DFT results

We ran r2SCAN molecular dynamics on the recoil ejection of SiF from the surface of Si(100)-(2×1), with one H on each dimer atom, then modified (H replaced by F: 0.8 per nm²) (kick along the outward normal to the group SiF as a whole, which has 3 Si-Si bonds to the surface and whose Si lies 1.51 Å below the highest atom, 1.18 nm² cell at 0 K, one trajectory after a recoil of 8.685 eV) and found that its potential energy gained by the system at time 103.3 fs is 6.75 eV and its potential energy gained by the system at time 131.8 fs is 6.89 eV.

When the recoil ejection of Cl from the surface of chlorinated monoclinic HfO2(-111), with 2.3 terminal Cl and 6.9 bridging Cl per nm² (kick 25° from the outward normal at a random open azimuth to the Cl atom, which has 1 Cl-Hf bond to the surface and is outermost, 1.31 nm² cell at 0 K, one trajectory after a recoil of 6.091 eV) is calculated with r2SCAN molecular dynamics (remark: the fragment may still share charge with the slab where its flight was stopped), the potential energy gained by the system at time 10.93 fs is 0.85 eV, the potential energy gained by the system at time 21.52 fs is 1.84 eV, the potential energy gained by the system at time 35.42 fs is 2.72 eV, the potential energy gained by the system at time 48.72 fs is 3.25 eV, the potential energy gained by the system at time 65.76 fs is 3.61 eV and the potential energy gained by the system at time 83.97 fs is 3.70 eV.

When one impact of a neutral 25 eV Cl atom on bare W(110) surface (normal incidence, impact parameters 0.87 Å to top-layer W and 0.84 Å to W at depth 2.1 Å, slab at 0 K, depth measured from the topmost host atom, positive inward) is calculated with r2SCAN molecular dynamics (remark: one trajectory, not a mean), the potential energy gained by the system at time 110.6 fs is 7.26 eV and the potential energy gained by the system at time 278.6 fs is 4.19 eV.

We ran r2SCAN molecular dynamics on one impact of a neutral 4 eV Xe atom on bare Pt(111) (incident at 45° from the normal, on a line that passes 1.61 Å from Pt at the top and 1.20 Å from Pt at the top, slab at 0 K, depths below the host's highest atom, negative above it) (remark: one trajectory, not a mean) and found that its potential energy gained by the system at time 502.8 fs is 0.55 eV.

When the recoil ejection of O from the surface of α-quartz SiO2(0001) with 9.7 F per nm² (12.62 eV primary knock-on atom O, 1.87 Å deeper than the outermost atom, 2 O–Si bonds to the slab, directed along the normal toward vacuum, 1.44 nm² cell, 0 K, one simulation) is calculated with r2SCAN molecular dynamics, the potential energy gained by the system at time 69.94 fs is 10.46 eV, the potential energy gained by the system at time 90.94 fs is 10.44 eV and the potential energy gained by the system at time 114.94 fs is 10.30 eV.